DFT results

compound & symmetry & functional & result \\
\hline
Bi$_{3}$Sb$_{3}$Se$_{2}$STe$_{6}$ & Cm & PBE+D3(BJ) & volume per atom 30.3 Å^3/atom \\
B2TaNbO8 & I-4m2 & DFT (PBE) & hole effective mass (harmonic mean over directions) 1.883 m_0; VRH shear modulus G 151.3 GPa; Hill-averaged Young's modulus 380.7 GPa; max. Γ phonon freq. (computed cell) 956.1 cm⁻¹; excess enthalpy over a mechanical mixture of I41/amd BNbO$_{4}$ and I41/amd BTaO$_{4}$ 0.039 meV atom⁻¹; Poisson's ratio ν$_{H}$ in the Hill approximation 0.258 \\